DFT results

## WMoRu₅Ir [Amm2]
SevenNet-0 (machine-learned potential) results
average volume per atom: 14.4 Å3/atom

## Ti4N5 [I4/m], V substituting for Ti, 1 in 16
MACE-MPA-0 (machine-learned potential) results
ΔE_sub: 1.44 eV

## YScN₂ [P2/m], substitutional O on the N site (site 2 of 4), 1 in 12
r2SCAN meta-GGA results
ΔE_sub: -3.17 eV

## ordered TiTa₀.₅Nb₀.₅Se₄ [Cm]
GFN1-xTB (tight binding) results
average volume per atom: 21.6 Å3/atom

## FeNi14Si [P4/mmm], neutral H interstitial, 32-atom cell, from the pure elements
GAM results
remark: doubtful: it includes the strain energy of another functional's geometry
E_f: 0.12 eV

## ordered In₀.₂Al₀.₈As₀.₆Sb₀.₄ [Imm2], (010) slab, 8.4 Å film
mTASK results
calculated band-gap energy: 1.70 eV

## red lead (Pb₃O₄) [P4₂/mbc], substitutional Tl on the Pb site (3-fold site), 1 in 12
HSE06 hybrid DFT results
cell length a: 8.941 Å
unit-cell parameter c: 6.631 Å
average bond length at the dopant site (3 nearest neighbors): 2.231 Å
ΔV_atom/V_atom: 0.222 %

## MoSn₃S₄Te₄ [Cm], neutral Mo on the Sn site (3-fold site), 24-atom cell, from the pure elements
r²SCAN+SOC results
remark: doubtful: it includes the strain energy of another functional's geometry
E_f: -0.67 eV

## MgCoZn₁₁ [P1̄], neutral Zn vacancy (next to 1 Co, 2 Mg and 9 Zn), 26-atom cell
v2-sregTM results
DOS near E_F (about ±0.4 eV): 0.345 states/eV per atom

## Nb₃NiSe₆ [P6₃22], substitutional Ga on the Ni site, 1 in 4
PET-OMat-S (machine-learned potential) results
remark: not the ground state
ΔE_sub: -0.52 eV

## Mg₄Rh₇As₆ [Im3̄m], neutral As vacancy, 34-atom cell, from the pure elements
OFR2 results
remark: doubtful: it includes the strain energy of another functional's geometry
E_f: 2.11 eV

## TaNb₆Mo₂ [C2/m]
PET-OMat-S (machine-learned potential) results
lowest zone-centre optic mode frequency (negative when imaginary): 60.21 cm^-1

## SrGe2As2 [R-3m], sheet, 2 layers
DFT-LDA results
cleavage energy: 0.93 J/m^2

## Ni₃Cu [Cmmm], neutral Ni vacancy (next to 4 Cu and 8 Ni), 32-atom cell, Ni-rich
r2SCAN meta-GGA results
remark: doubtful
E_f: 1.38 eV

## Pd₃Te₂ [Ibam], (010) slab, 16.4 Å film
HSE06 hybrid DFT results
E_vac − E_F: 4.75 eV

## rock-salt TaC [Fm-3m]
DFT (PBEsol) results
cell length a: 4.444 Å
volumetric mass density: 14.60 g/cm³
average nearest-neighbour interatomic distance: 2.222 Å
average distance d_avg from Ta to the 6 nearest atoms: 2.222 Å
lab value: a = 4.455 Å (face-centred cubic), density = 14.4 g/cm³ (cubic, theoretical)